Computed values

InGa2Al3Sb6 [Pm] by DFT-r2SCAN -> lattice constant a 6.218 Å, lattice constant b 4.397 Å, lattice constant c 13.22 Å